Simulation summary

HISS run on In2SSe2 [C2/m], sheet, 2 layers finished: electron affinity = 4.43 eV
PBEsol run on MgV2O6 (magnesium metavanadate) [C2/c, monoclinic], substitutional In impurity at the Mg site (In_{Mg}), 1 in every 4 substituted finished: net spin moment of the cell = 1 μB, largest spin moment on one atom = 0.144 μB
LDA run on TeS [P212121, orthorhombic], neutral S on the Te site (S_{Te}) (site 1 of 2), supercell size: 32 atoms, chemical potential limit: S-rich (remark: doubtful: it includes the strain energy of another functional's geometry) finished: formation energy = 0.12 eV
SevenNet-0+D3(BJ) (machine-learned potential) run on BaBi2O6 [P-31m], (10-11) surface, 3.7 Å film finished: surface energy = 0.76 J/m2
r2SCAN run on In2AlNAs2 [I-4m2], (100) surface, 7.9 Å film (remark: doubtful: the gap is so narrow that the bands may be crossed or inverted) finished: calculated smallest direct gap = 0.130 eV
PBEsol run on Co4Pt4Ni [I4/mmm], Cu substituting for Pt, 1 in 12 finished: lattice constant a = 7.887 Å, lattice constant c = 3.632 Å, mean distance from the doped site to its 12 nearest neighbours = 2.612 Å, change in volume per atom = -1.061 %
r2SCAN run on Pd2NiSn4 [R-3m, rhombohedral] finished: density of states within about 0.4 eV of the Fermi level = 0.363 states/eV per atom
LDA run on SnSiGe2 [Imm2], (110) surface, 11.8 Å film, hydrogen-capped finished: ionization potential = 4.61 eV